Calculated properties

Sc4IrAl3 (Pmmm)
functional: r2SCAN
states at Fermi level with spin-orbit coupling: 0.28 per eV per atom
cohesive energy with spin-orbit coupling: 4.79 eV/atom

Ti2Au8Al (Immm)
functional: r2SCAN
states at Fermi level with spin-orbit coupling: 0.49 per eV per atom

HfZrAg (I4mm)
functional: r2SCAN
states at Fermi level with spin-orbit coupling: 0.42 per eV per atom

Y2UAs3 (I4/mmm)
functional: r2SCAN
states at Fermi level with spin-orbit coupling: 0.34 per eV per atom

Rb₂CaNp₃O₁₂ (C2/m)
functional: r2SCAN
states at Fermi level with spin-orbit coupling: 0.53 per eV per atom

La₃Au₂In (P4/mmm)
functional: r2SCAN
states at Fermi level with spin-orbit coupling: 0.76 per eV per atom

Hf2ZrMo (P4/mmm)
functional: r2SCAN
states at Fermi level with spin-orbit coupling: 1.50 per eV per atom

Li₂Ca₂Ta₃O₁₀ (I4/mmm)
functional: r2SCAN
states at Fermi level with spin-orbit coupling: 0.12 per eV per atom
cohesive energy with spin-orbit coupling: 6.46 eV/atom

LiPd2Tl (I4/mmm)
functional: r2SCAN
states at Fermi level with spin-orbit coupling: 0.24 per eV per atom

Cu2InIrO6 (C2/c)
functional: r2SCAN
states at Fermi level with spin-orbit coupling: 0.21 per eV per atom

CaIrZn₂ (Cmcm)
functional: r2SCAN
states at Fermi level with spin-orbit coupling: 0.47 per eV per atom
cohesive energy with spin-orbit coupling: 3.23 eV/atom

SrRh₂SnP (P4/nmm)
functional: r2SCAN
states at Fermi level with spin-orbit coupling: 0.61 per eV per atom

CrFe₂Ir (I4̄m2)
functional: r2SCAN
states at Fermi level with spin-orbit coupling: 0.64 per eV per atom
cohesive energy with spin-orbit coupling: 4.86 eV/atom

Ba₃Rh₂Bi₄ (C2/m)
functional: r2SCAN+rVV10
states at Fermi level with spin-orbit coupling: 0.48 per eV per atom

Bi₄Pd₆O₁₉ (I23)
functional: r2SCAN
states at Fermi level with spin-orbit coupling: 0.47 per eV per atom

Sr₂Zn₃SnGe₄ (P4̄m2)
functional: r2SCAN
states at Fermi level with spin-orbit coupling: 0.21 per eV per atom